First-principles data

Crystal; Space group; Theory; Bulk modulus [GPa]
tetragonal ZrVBi; I4/mmm; r2SCAN+rVV10; 89
Be3Sc2Si6O18; P6/mcc; DFT (PBEsol); 164
YThHfN3; P3m1; DFT (r2SCAN); 201
Ca2Sn; Pnma; DFT (r2SCAN); 33
tetragonal LiZr3Pd2N; P4/mmm; DFT (r2SCAN); 136
hexagonal LaCu2Si; P63/mmc; DFT (r2SCAN); 94
tetragonal W8ReAl2Si6; I4mm; DFT (r2SCAN); 252
tetragonal HfGe2; I41/amd; DFT (r2SCAN); 121
tetragonal KY2AgO5; P4/mbm; DFT (r2SCAN); 127
rhombohedral IrCu; R-3m; DFT (r2SCAN); 254
rhombohedral InGeTe; R-3m; r2SCAN+rVV10; 29
rhombohedral Zr2Mn3Ge; R-3m; DFT (r2SCAN); 75